| crystal | symmetry | method | theoretical band gap [eV] | experiment |
|---|---|---|---|---|
| tetragonal BaSrZr₂O₆ | P4/mmm | PBE | 3.20 | - |
| hexagonal SiC | P-6m2 | HSE06@PBE | 1.44 | SiC (3C): band gap 2.3 eV (indirect; same value listed for 0 K and room temperature) |